Calculated properties

[r²SCAN+U+rVV10 shifted to the HSE06 gap] Na2V3Br8 in R-3m, rhombohedral: E_onset (direct absorption, α = 1/μm) = 4.23 eV, calculated absorption onset energy minus bandgap = 0.22 eV, E_onset (direct absorption, α = 10/μm) = 5.51 eV, direct absorption coefficient at 589 nm = 0.00 per μm, η_max of an ideal 0.5 μm thick solar cell (direct transitions only) = 0.0 %
[r²SCAN+rVV10 shifted to the HSE06 gap] C11H15N5O2 in P-1: E_onset (direct absorption, α = 1/μm) = 4.42 eV, calculated absorption onset energy minus bandgap = 0.02 eV, E_onset (direct absorption, α = 10/μm) = 4.42 eV, direct absorption coefficient at 589 nm = 0.00 per μm, η_max of an ideal 0.5 μm thick solar cell (direct transitions only) = 0.0 %
[r²SCAN+rVV10 shifted to the HSE06 gap] C2H15MgNO11S in P-1: E_onset (direct absorption, α = 1/μm) = 7.44 eV, calculated absorption onset energy minus bandgap = 0.09 eV, E_onset (direct absorption, α = 10/μm) = 8.09 eV, direct absorption coefficient at 589 nm = 0.00 per μm, η_max of an ideal 0.5 μm thick solar cell (direct transitions only) = 0.0 %
[r²SCAN+rVV10 shifted to the HSE06 gap] Sr(HSeO3)2 in P-1: E_onset (direct absorption, α = 1/μm) = 5.95 eV, calculated absorption onset energy minus bandgap = 0.16 eV, E_onset (direct absorption, α = 10/μm) = 6.23 eV, direct absorption coefficient at 589 nm = 0.00 per μm, η_max of an ideal 0.5 μm thick solar cell (direct transitions only) = 0.0 %
[r²SCAN+rVV10 shifted to the HSE06 gap] FrNdZnSe3 in Cmcm, orthorhombic (remark: 4f levels left out): E_onset (direct absorption, α = 1/μm) = 3.02 eV, calculated absorption onset energy minus bandgap = 0.16 eV, E_onset (direct absorption, α = 10/μm) = 3.48 eV, direct absorption coefficient at 589 nm = 0.00 per μm, η_max of an ideal 0.5 μm thick solar cell (direct transitions only) = 4.3 %
[r²SCAN+rVV10 shifted to the HSE06 gap] HgV2O2F8 in P-1, triclinic: E_onset (direct absorption, α = 1/μm) = 5.09 eV, calculated absorption onset energy minus bandgap = 0.21 eV, E_onset (direct absorption, α = 10/μm) = 5.32 eV, direct absorption coefficient at 589 nm = 0.00 per μm, η_max of an ideal 0.5 μm thick solar cell (direct transitions only) = 0.0 %
[r²SCAN shifted to the HSE06 gap] Sr4Nb2O9 in P1: E_onset (direct absorption, α = 1/μm) = 3.99 eV, calculated absorption onset energy minus bandgap = 0.68 eV, E_onset (direct absorption, α = 10/μm) = 4.99 eV, direct absorption coefficient at 589 nm = 0.00 per μm, η_max of an ideal 0.5 μm thick solar cell (direct transitions only) = 0.5 %
[r²SCAN+rVV10 shifted to the HSE06 gap] Cs2PbCl3F in Immm: E_onset (direct absorption, α = 1/μm) = 3.72 eV, calculated absorption onset energy minus bandgap = 0.00 eV, E_onset (direct absorption, α = 10/μm) = 4.53 eV, direct absorption coefficient at 589 nm = 0.00 per μm, η_max of an ideal 0.5 μm thick solar cell (direct transitions only) = 0.5 %
[r²SCAN shifted to the HSE06 gap] Ge(SeO3)2 in P21/c: E_onset (direct absorption, α = 1/μm) = 5.89 eV, calculated absorption onset energy minus bandgap = 0.06 eV, E_onset (direct absorption, α = 10/μm) = 6.28 eV, direct absorption coefficient at 589 nm = 0.00 per μm, η_max of an ideal 0.5 μm thick solar cell (direct transitions only) = 0.0 %
[r²SCAN shifted to the HSE06 gap+SOC] Rb3Bi(AsO4)2 in P-3m1, trigonal: E_onset (direct absorption, α = 1/μm) = 4.31 eV, calculated absorption onset energy minus bandgap = 0.75 eV, E_onset (direct absorption, α = 10/μm) = 4.63 eV, direct absorption coefficient at 589 nm = 0.00 per μm, η_max of an ideal 0.5 μm thick solar cell (direct transitions only) = 0.0 %
[r²SCAN shifted to the HSE06 gap] Sr2PrSbO6 in P2_1/c, monoclinic (remark: 4f levels left out): E_onset (direct absorption, α = 1/μm) = 5.99 eV, calculated absorption onset energy minus bandgap = 0.51 eV, E_onset (direct absorption, α = 10/μm) = 6.31 eV, direct absorption coefficient at 589 nm = 0.00 per μm, η_max of an ideal 0.5 μm thick solar cell (direct transitions only) = 0.0 %
[r²SCAN shifted to the HSE06 gap] alpha-NaAsF6: E_onset (direct absorption, α = 1/μm) = 8.76 eV, calculated absorption onset energy minus bandgap = 0.48 eV, E_onset (direct absorption, α = 10/μm) = 9.06 eV, direct absorption coefficient at 589 nm = 0.00 per μm, η_max of an ideal 0.5 μm thick solar cell (direct transitions only) = 0.0 %